Calculated properties

- tetragonal MgScAg2 in P4/mmm: PET-OMat-S (machine-learned potential) (remark: without LO-TO splitting) highest Γ-point phonon frequency 216 1/cm
- hcp gold in P63/mmc: PET-OMat-S (machine-learned potential) (remark: without LO-TO splitting) highest Γ-point phonon frequency 135 1/cm
- tetragonal CoAu3 in I4/mmm: r²SCAN (remark: not the ground state; without LO-TO splitting) highest Γ-point phonon frequency 162 1/cm
- BaCd4GeSi2 in P4/mmm: SevenNet-0 (machine-learned potential) (remark: without LO-TO splitting) highest Γ-point phonon frequency 353 1/cm
- tetragonal Tl3NbO4 in I-42m: LDA (remark: without LO-TO splitting) highest Γ-point phonon frequency 798 1/cm
- tetragonal YTi4Mn5 in P4/mmm: PET-OMat-S (machine-learned potential) (remark: without LO-TO splitting) highest Γ-point phonon frequency 244 1/cm
- tetragonal Sr2AuPd3Ga4 in P-4m2: PET-OMat-S (machine-learned potential) (remark: without LO-TO splitting) highest Γ-point phonon frequency 179 1/cm
- tetragonal MnFe2In3 in P4/mmm: r²SCAN (remark: not the ground state; doubtful: it relaxed to a cell whose proportions differ from the given one's by over 8%; without LO-TO splitting) highest Γ-point phonon frequency 207 1/cm
- RbNaLiNiO2 in I-4m2: PET-OMat-S (machine-learned potential) (remark: without LO-TO splitting) highest Γ-point phonon frequency 634 1/cm
- tetragonal AuSn2Bi in P4/mmm: r²SCAN (remark: without LO-TO splitting) highest Γ-point phonon frequency 105 1/cm
- KAu2PSe4 in I222: SevenNet-l3i5 (machine-learned potential) (remark: without LO-TO splitting) highest Γ-point phonon frequency 346 1/cm
- trigonal CsK2I3 in P-3m1: PET-MAD-S 1.6+D3(BJ) (machine-learned potential) (remark: without LO-TO splitting) highest Γ-point phonon frequency 128 1/cm
- rhombohedral KBe2BO3H2 in R32: SevenNet-l3i5 (machine-learned potential) (remark: doubtful: it relaxed to a cell whose proportions differ from the given one's by over 8%; without LO-TO splitting) highest Γ-point phonon frequency 2060 1/cm
- tetragonal Pd7PbP2 in I4/mmm: PET-OMat-S (machine-learned potential) (remark: without LO-TO splitting) highest Γ-point phonon frequency 302 1/cm
- RhCoZnAl in F-43m: MACE-MPA-0 (machine-learned potential) (remark: without LO-TO splitting) highest Γ-point phonon frequency 295 1/cm
- tetragonal Y3PdAg2 in P4/mmm: PET-OMat-S (machine-learned potential) (remark: without LO-TO splitting) highest Γ-point phonon frequency 146 1/cm
- C20H10N4S2 in P-1, at 3 GPa: rVV10 (remark: without LO-TO splitting) highest Γ-point phonon frequency 3175 1/cm
- trigonal Co6PdGe4 in P3m1: SevenNet-0 (machine-learned potential) (remark: without LO-TO splitting) highest Γ-point phonon frequency 287 1/cm
- tetragonal ZrIr2Co in P4/mmm: HISS+SOC (remark: without LO-TO splitting) highest Γ-point phonon frequency 236 1/cm
- CdHgSeTe in P3m1: PET-MAD-S 1.6 (machine-learned potential) (remark: without LO-TO splitting) highest Γ-point phonon frequency 185 1/cm
- tetragonal BaSrCa4P2As2 in I4mm: PET-OMAD-S+D3(BJ) (machine-learned potential) (remark: without LO-TO splitting) highest Γ-point phonon frequency 348 1/cm
- WIrNi2 in I4/mmm: PBEsol (remark: without LO-TO splitting) highest Γ-point phonon frequency 251 1/cm
- tetragonal Na2AlBSe4 in I-4: SevenNet-l3i5 (machine-learned potential) (remark: without LO-TO splitting) highest Γ-point phonon frequency 598 1/cm
- orthorhombic Rb4ZrTiBi4 in I222: PBEsol (remark: without LO-TO splitting) highest Γ-point phonon frequency 260 1/cm